{"formula": "interstitial O near the interface of amorphous HfO2 on amorphous In3GaZn2O8", "case": "1.8 Å into the amorphous In3GaZn2O8 from interface 1, bonded to 1 Hf + 1 In + 1 O at charge +2, bonded to 2 Hf + 1 Zn at charge -2", "xc": "HSE06", "remark": "one site in one model; shallow levels aren't counted; its depth differs with its charge", "lowest-formation-energy charge state with the Fermi level at the valence band edge of amorphous In3GaZn2O8 [e]": 1, "q(EF = E_CBM), a-In3GaZn2O8 [e]": -2}
{"formula": "V_O plus 2 N replacing 2 neighboring O, near the a-Al2O3/a-In3GaZn2O8 heterointerface", "case": "0.4 Å into the amorphous In3GaZn2O8 from interface 1", "xc": "HISS", "remark": "one site in one model; shallow levels aren't counted; includes a wider rearrangement of the stack", "lowest-formation-energy charge state with the Fermi level at the valence band edge of amorphous In3GaZn2O8 [e]": 4, "q(EF = E_CBM), a-In3GaZn2O8 [e]": 0.00}